Simulation summary

monoclinic SSb6Se4Te4 (Cm) by r2SCAN+D3(BJ)+SOC (remark: doubtful: it includes the strain energy of another functional's geometry) → E_f -0.21 eV/atom
tetragonal Cl2Cs2I4Sn (I4/mmm) by DFT-PBEsol → E_f -1.26 eV/atom
LuLaTe6 (Amm2), sheet, 1 layer by vdW-DF-C09 (remark: doubtful: it includes the strain energy of another functional's geometry) → E_f -0.87 eV/atom
monoclinic NbP2Ta (Pc) by DFT-r2SCAN → E_f -1.07 eV/atom
trigonal CdHg3Pb2S3Se3 (P31m) by DFT-r2SCAN (remark: doubtful: it includes the strain energy of another functional's geometry) → E_f -0.35 eV/atom
monoclinic Hf4SnZn (C2/m) by DFT (LDA) → E_f -0.25 eV/atom
hexagonal ClNTi2 (P-6m2) by PET-OMAD-S (machine-learned potential) → E_f -1.28 eV/atom
rhombohedral CdCl2 (R-3m) by r2SCAN+D3(BJ) → E_f -1.38 eV/atom [lab value: formation enthalpy = -93 kcal/mol, or -1.34 eV/atom (291 K)]